Simulation summary

cubic B1 N1 (space group F-43m), nearest-neighbor H_i–O_N pair, charge +1, spin 1/2, about C3v symmetry, nucleus: B with 4 N at 1.55 to 1.59 Å, 2.68 Å from the atom with the most spin, mean of 6 alike by HSE06 hybrid DFT (remark: this charge is never the stable one; in a test radical the isotropic part was over 25% off the all-electron value) → isotropic component of the boron-11 hyperfine interaction 2.54 MHz, A_dip(¹¹B) (A∥ = A_iso + 2A_dip) 1.08 MHz